* bare amorphous InGaZnO4, surface In atom (bonded to 3 O, and to C of the adsorbate; 0.5 Å below the adsorbate-free surface's top heavy atom) beside reacted ZnEt2 (split into C2H5Zn (on O) and C2H5 (on In)), coverage 0.86 per nm²: r²SCAN ΔSCF on r²SCAN+rVV10 geometries (remark: its lab check passed, but had no case like this; one small patch, and a learned potential made the glass; other products may be lower) core-level In 3d5/2 binding-energy shift (relative to the substrate's own line) -0.20 eV, initial-state part of the In 3d5/2 shift (relative to the substrate's own line) -0.26 eV, final-state (screening) part of the In 3d5/2 shift (relative to the substrate's own line) 0.06 eV
* bare bixbyite In2O3(111), surface In atom (bonded to 5 O, and to O of the adsorbate; 1.2 Å below the adsorbate-free surface's top heavy atom; one of 2 alike) beside reacted acetic acid (split into C2H3O2 (on In) and H (on O)), coverage 0.56 per nm²: PBEsol ΔSCF on r²SCAN+rVV10 geometries (remark: other products may be lower) core-level In 3d5/2 binding-energy shift (relative to the substrate's own line) 0.17 eV
* (0001)-oriented α-Al2O3 with its surface hydroxylated to 15.3 bridging OH per nm², In atom (in C2H6In; bonded to 2 C, and to 2 O of the surface) of the adsorbed product of the step O-H* + InMe3 → O-InMe2* + CH4, coverage 0.73 × 10¹⁴ cm⁻²: PBEsol ΔSCF on r²SCAN+rVV10 geometries (remark: not checked against measurements; the product may have lower forms) core-level In 3d5/2 binding-energy shift (relative to In bonded to 3 C in gaseous InMe3) -1.75 eV
* gaseous indium trichloride (InCl3), In atom (bonded to 3 Cl), isolated molecule: HSE06 ΔSCF on r²SCAN+rVV10 geometries (remark: its lab check passed, but lacked some of these elements) core-level In 3d5/2 binding-energy shift (relative to In bonded to 3 C in gaseous InMe3) 2.84 eV